First-principles data

adsorbate-free Mo (110) facet, surface Mo atom (bonded to 10 Mo, and to C of the adsorbate; level with the adsorbate-free surface's top heavy atom; one of 2 alike) beside the adsorbed product of the step GaMe3 → GaMe2* + Me*, θ = 0.89 nm⁻²; r²SCAN ΔSCF on r²SCAN+rVV10 geometries (remark: its lab check passed, but had no case like this; the product may have lower forms); Mo 3d5/2 BE (vs. EF, one-point calibration to experiment): 227.76 eV; EB(Mo 3d5/2) − EB(substrate Mo 3d5/2): -0.14 eV; initial-state component of the Mo 3d5/2 binding energy shift with respect to the substrate line: 0.00 eV; final-state component of the Mo 3d5/2 CLS (referenced to the substrate line): -0.14 eV
bare W(110), Mo atom (in ClMoO2; bonded to 2 O and Cl, and to 2 W of the surface) of reacted MoO2Cl2 (split into ClMoO2 (on W) and Cl (on W)), coverage 0.88 per nm²; r²SCAN ΔSCF on r²SCAN+rVV10 geometries (remark: its lab check passed, but had no case like this; its calibration, in a metal, may not carry over; other products may be lower; less sure for a transition metal in a compound); Mo 3d5/2 BE (vs. EF, one-point calibration to experiment): 228.55 eV
bare (100) face of MgO, Mo atom (bonded to 2 O and 2 Cl, and to O of the surface) of intact adsorbed MoO2Cl2, θ = 0.71 nm⁻²; r²SCAN ΔSCF on r²SCAN+rVV10 geometries (remark: its lab check passed, but had no case like this; its calibration, in a metal, may not carry over; a bond of the surface opens; less sure, as electrons probably drifted into a level that the hole pulls down; functionals disagree widely; less sure for a transition metal in a compound); molybdenum 3d5/2 ionisation energy referred to the adsorbate-free surface's vacuum level after calibration against a single measured line: 236.75 eV
monoclinic HfO2(010) between Mo(110) electrodes, mean line of the regular Mo atoms inside the electrode in a stack; PBEsol ΔSCF on r²SCAN geometries (remark: one small model of the interface); Mo 3d5/2 BE (vs. EF, calibrated to one measured line): 228.18 eV
amorphous Al2O3 between Mo(110) electrodes with 6.2 more O per nm², Mo atom (bonded to 2 O at 2.10 to 2.28 Å, 1 N at 2.11 Å and 4 Mo at 2.77 to 3.27 Å; bonded to the added N; in the electrode's outer plane) at interstitial N (1.3 Å outside the electrode's outer plane) in a stack; r²SCAN ΔSCF (remark: atoms' shifts narrowly missed their lab check; one small model of the interface; the stack has a lower, rebuilt form; includes a wider rearrangement of the stack); Mo 3d5/2 BE (vs. EF, calibrated to one measured line): 228.58 eV; Mo 3d core-level shift relative to the mean binding energy inside the defect-free electrode: 0.51 eV
Ru(0001), with a quarter layer of O in hcp hollows (2×2), Mo atom (bonded to 5 Cl, and to O of the surface) of intact adsorbed MoCl5, coverage 0.99 per nm²; r²SCAN ΔSCF on r²SCAN+rVV10 geometries (remark: its lab check passed, but had no case like this; its calibration, in a metal, may not carry over; at best metastable, as a reacted form is lower; about the mean of a spin-split line; less sure for a transition metal in a compound); Mo 3d5/2 BE (vs. EF, one-point calibration to experiment): 228.67 eV
bare CoSi2(111), ending in a Si-Co-Si trilayer, Mo atom (in C5MoO5; bonded to 5 C, and to 2 Si and Co of the surface) of reacted Mo(CO)6 (split into C5MoO5 (on Co and Si) and CO (on Co)), coverage 0.91 per nm²; PBEsol ΔSCF on r²SCAN+rVV10 geometries (remark: its lab check passed, but had no case like this; its calibration, in a metal, may not carry over; other products may be lower; less sure for a transition metal in a compound); Mo 3d5/2 BE (vs. EF, one-point calibration to experiment): 228.05 eV
OH-terminated α-cristobalite SiO2(101) bearing 4.9 single Si–OH groups per square nanometer, Mo atom (in C8H19MoN2; bonded to H and 2 N, and to O of the surface) of the adsorbed product of the step O-Mo(NtBu)2(NMe2)* → O-MoH(NtBu)2* + MeN=CH2 (earlier: Mo(NtBu)2(NMe2)2 binds at O-H and loses NMe2 as HNMe2), θ = 0.61 nm⁻²; r²SCAN ΔSCF on r²SCAN+rVV10 geometries (remark: its lab check passed, but had no case like this; its calibration, in a metal, may not carry over; the product may have lower forms; less sure for a transition metal in a compound); molybdenum 3d5/2 ionisation energy referred to the adsorbate-free surface's vacuum level after calibration against a single measured line: 235.95 eV
bare RuAl(110), Mo atom (bonded to 6 F, and to Ru of the surface) of intact adsorbed MoF6, coverage 1.00 per nm²; RPBE ΔSCF on r²SCAN+rVV10 geometries (remark: its lab check passed, but had no case like this; partly dissociated, with a bond stretched by over 18%; its calibration, in a metal, may not carry over; at best metastable, as a reacted form is lower; less sure for a transition metal in a compound); Mo 3d5/2 BE (vs. EF, one-point calibration to experiment): 230.07 eV
monolayer MoS2 capped with amorphous SiO2, mean line of the regular Mo atoms inside the monolayer MoS2 in a stack; PBEsol ΔSCF on HSE06+D3(BJ) geometries (remark: one small model of the interface); core-level Mo 3d5/2 binding energy (from the valence band maximum of monolayer MoS2, calibrated to one measured line): 228.54 eV
gaseous molybdenum hexafluoride (MoF6), Mo atom (bonded to 6 F), molecule in vacuo; HSE06 ΔSCF on r²SCAN+rVV10 geometries (remark: its lab check passed, but lacked some of these elements; its calibration, in a metal, may not carry over; functionals disagree widely; less sure for a transition metal in a compound); EB(Mo 3d5/2) (E_vac = 0, calibrated to one experimental line): 244.83 eV
gaseous tetrachlorooxomolybdenum (MoOCl4), Mo atom (bonded to O and 4 Cl), isolated molecule; r²SCAN ΔSCF on r²SCAN+rVV10 geometries (remark: its lab check passed, but lacked some of these elements; its calibration, in a metal, may not carry over; functionals disagree widely; less sure for a transition metal in a compound); EB(Mo 3d5/2) (E_vac = 0, calibrated to one experimental line): 240.08 eV
bare Rh(111), Mo atom (bonded to 2 O and 2 Cl, and to Rh of the surface) of intact adsorbed MoO2Cl2, coverage 1.01 per nm²; PBEsol ΔSCF on r²SCAN+rVV10 geometries (remark: its lab check passed, but had no case like this; its calibration, in a metal, may not carry over; at best metastable, as a reacted form is lower; less sure for a transition metal in a compound); Mo 3d5/2 BE (vs. EF, one-point calibration to experiment): 229.45 eV
bare (110) face of NiAl, Mo atom (bonded to 5 Cl, and to Ni of the surface) of intact adsorbed MoCl5, θ = 1.08 nm⁻²; PBEsol ΔSCF on r²SCAN+rVV10 geometries (remark: its lab check passed, but had no case like this; may be in another magnetic state; its calibration, in a metal, may not carry over; about the mean of a spin-split line; less sure for a transition metal in a compound); Mo 3d5/2 BE (vs. EF, one-point calibration to experiment): 228.01 eV
clean (10-10) surface of wurtzite ZnO, Mo atom (in ClMoO2; bonded to 2 O and Cl, and to 2 O of the surface) of the adsorbed product of the step MoO2Cl2 → MoO2Cl* + Cl*, θ = 0.75 nm⁻²; PBEsol ΔSCF on r²SCAN+rVV10 geometries (remark: its lab check passed, but had no case like this; its calibration, in a metal, may not carry over; the product may have lower forms; less sure, as electrons probably drifted into a level that the hole pulls down; functionals disagree widely; less sure for a transition metal in a compound); molybdenum 3d5/2 ionisation energy referred to the adsorbate-free surface's vacuum level after calibration against a single measured line: 237.05 eV
clean bixbyite In2O3(111) surface, Mo atom (in ClMoO2; bonded to 2 O and Cl, and to O of the surface) of the adsorbed product of the step MoO2Cl2 → MoO2Cl* + Cl*, θ = 0.56 nm⁻²; r²SCAN ΔSCF on r²SCAN+rVV10 geometries (remark: its lab check passed, but had no case like this; its calibration, in a metal, may not carry over; the product may have lower forms; less sure, as electrons probably drifted into a level that the hole pulls down; functionals disagree widely; less sure for a transition metal in a compound); molybdenum 3d5/2 ionisation energy referred to the adsorbate-free surface's vacuum level after calibration against a single measured line: 237.78 eV